First-principles data

a free-standing (-111) film of 6 cation layers cut from monoclinic (P21/c) Hf0.5Zr0.5O2, Hf and Zr in alternate planes, bare, doped with 2 Sm for Hf and 1 O vacancy per 44 Å² cell, dopants in the second cation layer / r2SCAN+rVV10 (remark: not checked against measurements; includes a move of the O vacancy to the surface) / mean Sm ECoN: 7.2 / average nearest-neighbor bond length of Sm: 2.341 Å / mean net atomic charge of Sm from Bader analysis: 2.14 e / distance between the two closest Sm atoms: 3.67 Å / minimum distance r_min from Sm to the O vacancy site: 4.57 Å / change in bond vectors far from the dopant atoms (mean): 0.07 Å
zirconium silicate (space group I41/amd), Cu-for-Si substitution / hybrid DFT (HSE06) (remark: less sure for a partly filled d or f shell; the host's gap may be too narrow; this method missed its lab check) / ε(-2/-3) − Ev: 5.26 eV / Ec − ε(-2/-3): 1.20 eV